When Li4SO (P4/mmm) is calculated with PBEsol (remark: doubtful: the cell and its end members may not have kept one structure), the mixing enthalpy with respect to Fm-3m Li2S and Fm-3m Li2O is 122.5 meV atom⁻¹.
We ran AM05 on Li8SO3 (No. 221) (remark: doubtful: the cell and its end members may not have kept one structure) and found that its mixing enthalpy with respect to Fm-3m Li2S and Fm-3m Li2O is 108.9 meV atom⁻¹.